Calculated properties

Q: What does transition-state theory on optB88-vdW//r²SCAN+rVV10 (no better than guessing on published processes) give for the initial uptake of tricarbonyl(cycloheptatriene)molybdenum after the inhibitor acetylacetone (enol) (100 Pa; a full layer wherever it stays) on W(110) (bare) against a-Si3N4 terminated by NH2 at 4.3 per nm² and NH at 4.3 per nm² (precursor gas at 10 Pa) (remark: r2SCAN+rVV10 missed its lab check on sticking probabilities; first steps on ideal surfaces, not a film's selectivity; one patch of a glass that a learned potential made; the slab has a lower form; this approach missed its lab check on selectivity; uptake on W(110) is rough)?
A: The log10 of the W(110)/Si3N4 uptake rate ratio at 150 °C is -12.0, the log10 of the W(110)/Si3N4 uptake rate ratio at 250 °C is -10.5 and the log10 of the W(110)/Si3N4 uptake rate ratio at 350 °C is -9.4.